Calculated properties

When the gas-phase reaction HN(CH3)2 + Si(OH)3(Si(OH)3) → SiH(OH)3 + Si(OH)3(N(CH3)2) (second reactant: a molecular model of an oxygen vacancy, which is an Si-Si bond; surface modeled: silica) is calculated with transition-state theory with Eckart tunneling on ωB97M-V//ωB97X-D3(BJ) (remark: not checked against measurements), the log10 of the reaction efficiency k/k<sub>coll</sub> at 100 °C in the high-pressure limit is -13.9, the log10 of the reaction efficiency k/k<sub>coll</sub> at 200 °C in the high-pressure limit is -12.4, the log10 of the reaction efficiency k/k<sub>coll</sub> at 300 °C in the high-pressure limit is -11.4 and the log10 of the reaction efficiency k/k<sub>coll</sub> at 400 °C in the high-pressure limit is -10.7.